First-principles data

crystal & symmetry & case & theory & remark & result \\
\hline
LaO & - & (110) slab, thickness of about 10 Å, with substitution of the outermost La by Lu & HSE06 & - & work function φ 2.85 eV \\
VSnS4 & Pmn21 & - & r²SCAN+rVV10 & - & E$_{form}$ -0.76 eV/atom \\
SrPt$_3$P & C2/m & - & WC & - & N(E) within ~0.4 eV of E$_F$ 0.404 states/eV per atom \\
YPd2Sb & P63/mmc & (10-10) surface, 11.7 Å film & PBEsol & - & work function φ 3.56 eV \\
Y$_2$RhGa$_3$ & P6$_3$/mmc & - & HSE06 & doubtful: it includes the strain energy of another functional's geometry & E$_{form}$ -0.88 eV/atom \\
La$_4$Sb$_3$O$_4$ & C2 & neutral missing La atom (VLa) (site 2 of 3), pure-element reservoirs, 33-atom supercell & r2SCAN & doubtful: it includes the strain energy of another functional's geometry & E$_f$ 6.76 eV \\
CsTlK$_2$S$_2$ & Pmn2$_1$ & - & SCAN & - & m$_e$* 0.72 m0 \\
RhAuGa3 & C2/m & (110) surface, 4.4 Å film & HSE06 & - & work function φ 4.56 eV \\
ScCu$_9$Ga$_2$ & C2/m & - & BLYP & - & N(E) within ~0.4 eV of E$_F$ 0.464 states/eV per atom \\
SnGe2SiSe4S4 & P2 & - & MS1 & - & mixing energy relative to SnGe$_2$SiSe$_8$ and SnGe$_2$SiS$_8$ in the P2 structure 5.796 meV per atom \\
Ge$_7$Si & P2$_1$/m & As-for-Si substitution (AsSi), substitution level 1/6 & HSE06 & - & computed widest DOS gap near the Fermi level E$_F$ 0.323 eV; computed electronic gap between occupied and empty levels 0.000 eV \\
(010) HgZn$_2$O$_3$ surface & Fdd2 & thickness t = 10.2 Å & HSE06 & - & computed band-gap energy 1.78 eV \\
HfTiN$_2$ & I4$_1$/amd & - & PBEsol & - & N(E) within ~0.2 eV of E$_F$ 0.375 states/eV per atom \\
(100) CdZn$_2$SSe$_2$ surface & I$\bar{4}$m2 & thickness t = 4.0 Å & r2SCAN & - & γ$_{surf}$ 0.34 J/m2 \\
TaSnPtS$_6$ & Cm & ultrathin sheet, layer number N = 1 & r2SCAN & doubtful & work function φ 5.31 eV \\
Zr$_4$Ti$_2$BSb$_2$ & Amm2 & - & PBEsol & - & E$_{form}$ -0.67 eV/atom \\